Simulation summary

amorphous In-Ga-Zn oxide (In:Ga:Zn = 10:1:1), O atom (bonded to 4 In at 2.10 to 2.45 Å), defect-free, quenched sample 6; r2SCAN meta-GGA (remark: such values missed their lab check; a learned potential made the glass); oxygen-17 quadrupolar coupling C_Q 2.48 MHz; ηQ 0.70
4H-SiC(0001), with one OH on each top Si atom, reaction O-H* + Si2Cl6 → O-Si(SiCl3)Cl2* + HCl (first ligand exchange; SiCl3 = trichlorosilyl), 0.98 nm² cell; transition-state theory on r2SCAN+rVV10 (remark: this method missed its lab check on barriers; on the hexagonally stacked one of this polytype's two terraces); log_10 r for barrier crossing from the gas phase (r in s⁻¹ per unoccupied site, p = 1 Torr, T = 100 °C) -18.1; log_10 r for barrier crossing from the gas phase (r in s⁻¹ per unoccupied site, p = 1 Torr, T = 200 °C) -14.5; log_10 r for barrier crossing from the gas phase (r in s⁻¹ per unoccupied site, p = 1 Torr, T = 300 °C) -12.0; log_10 r for barrier crossing from the gas phase (r in s⁻¹ per unoccupied site, p = 1 Torr, T = 400 °C) -10.3; base-10 log of the elementary-step rate constant, in s⁻¹, from the adsorbed initial state at 100 °C -12.2; base-10 log of the elementary-step rate constant, in s⁻¹, from the adsorbed initial state at 200 °C -7.2
chlorinated monoclinic HfO2(-111), with 2.3 terminal Cl and 6.9 bridging Cl per nm², O atom (bonded to H and C; donating an H bond to Cl) of intact adsorbed HCOOH, coverage 0.76 per nm²; r2SCAN ΔSCF on r2SCAN+rVV10 geometries (remark: its lab check passed, but had no case like this); O 1s binding energy (referenced to the vacuum level of the adsorbate-free surface, calibrated to one measured line) 540.16 eV; binding energy offset of the oxygen 1s photoemission peak from the substrate's own peak 3.11 eV; initial-state contribution to the O 1s core-level shift relative to the substrate peak 1.53 eV; screening component of the substrate-referenced oxygen 1s binding-energy shift 1.58 eV
aqueous-phase acidic hydrolysis of the silicon–nitrogen bond by H₃O⁺ in silicon nitride modeled as the Si(NHSiH₃)(OH)₂-NHSiH₃ cluster, 3 extra explicit H2O, [etchant] = 1 M, associative pathway; PBE0-D3(BJ)/SMD//B3LYP-D4 (remark: this method missed its lab check; the change with temperature is unreliable; ωB97M-V's Si-N barriers are far below those from measured etch rates); log10 of the pseudo-first-order Eyring rate constant per bond in s⁻¹ at 80 °C and 1 mol/L etchant 4.0
zinc(II) oxide, nearest-neighbor Mg_Zn–Li_Zn pair, charge 0, spin 1/2, about Cs symmetry, nucleus: O with 1 Li at 1.89 Å, 1 Mg at 1.93 Å and 2 Zn at 1.94 Å, 3.36 Å from the atom with the most spin; r2SCAN on HSE06 geometries; oxygen-17 quadrupole coupling constant (QCC) 2.99 MHz; Voronoi spin population of the atom 0.016 electrons
COOH* → CO₂* + H* on Ir(100); harmonic transition-state theory on optB88-vdW//rev-vdW-DF2 (remark: the same calculation in rev-vdW-DF2 missed its lab check on barriers); log10 of the rate constant of the forward reaction in s⁻¹ at 200 °C 3.2; log10 of the rate constant of the forward reaction in s⁻¹ at 300 °C 4.9; log10 of the rate constant of the forward reaction in s⁻¹ at 400 °C 6.1; 300 °C reverse rate constant per site at unit coverages, log10(k/s⁻¹) 6.5
indium(III) phosphide, Naᵢ, net charge +1 e; HSE06 (partly with r2SCAN force constants) + T-matrix (remark: not checked against measurements; the defect's scattering is probably a little low; a charged defect's resonance can depend on the cell's size); minimum resonant phonon-scattering frequency, sharp or broad, from the phase shifts δ(ω) 2.5 THz
hydroxylated α-Al2O3(0001), with 5.1 terminal OH and 5.1 bridging OH per nm², surface O atom (bonded to 3 Al; accepting an H bond from N; 2.4 Å below the adsorbate-free surface's top heavy atom) beside reacted NH3 (turned into NH4 (with H from the slab, with no bond to the surface)), coverage 0.73 per nm²; r2SCAN+rVV10 (remark: other products may be lower); shortest O–Al bond length 1.75 Å; distance from O to its farthest bonded Al neighbor 1.88 Å; H-bond distance as acceptor, measured to the H on the donor N 2.26 Å
Br at the Σ5 (310)[001] symmetric tilt grain boundary in bcc Mo, substituting for Mo 1.2 Å from the boundary plane, one solute atom per 0.78 nm²; r2SCAN meta-GGA (remark: this method missed its lab check); E_seg vs. substitutional solute in bulk Mo (E_seg < 0: segregation favored) -1.45 eV
reaction RuCp2* → Ru(Cp)* + (Cp)* on Al-terminated RuAl(100) precovered with 5.0 C2H5 per nm², periodic surface cell of 1.61 square nanometres; harmonic transition-state theory on rev-vdW-DF2 (remark: this method missed its lab check on clean surfaces' barriers; a lower path may have been missed; DFT didn't follow the whole path; may be too fast, as any rise to the separated fragments isn't counted); log10 of the rate constant of the forward reaction in s⁻¹ at 200 °C -20.2; log10 of the rate constant of the forward reaction in s⁻¹ at 300 °C -14.7; log10 of the rate constant of the forward reaction in s⁻¹ at 400 °C -10.7; decadic logarithm of the reactive sticking coefficient at 300 °C in the absence of blocking by the layer -27.4
amorphous In-Ga oxide (In:Ga = 3:1), O atom (bonded to 3 In and 1 Ga at 1.85 to 2.60 Å), defect-free, quenched sample 5; HSE06 on r2SCAN geometries (remark: such values missed their lab check; a learned potential made the glass); oxygen-17 quadrupolar coupling C_Q 4.02 MHz
silicon dangling-bond site (two N and one O back-bonds) occupied by As, near the interface of a Si₂N₂O layer on Si(001), z = 3.4 Å into amorphous Si₂N₂O, with z = 0 at interface 2; r2SCAN meta-GGA (remark: one site in one model; shallow levels aren't counted); charge state of lowest formation energy over the whole Si band gap 0.00 e